Calculated properties

| Crystal | System | Functional | Remark | Unit-cell parameter a [Å] | Lattice constant c [Å] |
|---|---|---|---|---|---|
| layered hexagonal GaN doped with 41.7 cat% In, held flat | unstressed, disorder represented by a single Ga28In20N48 quasirandom cell | r2SCAN+rVV10 | not checked against measurements | 3.477 | 4.835 |
| layered hexagonal AlN doped with 8.33 cat% Lu, held flat | on a wurtzite-phase (0001) template at +2% epitaxial strain, single quasirandom Al44Lu4N48 supercell | r2SCAN+rVV10 | not checked against measurements | 3.220 | 4.371 |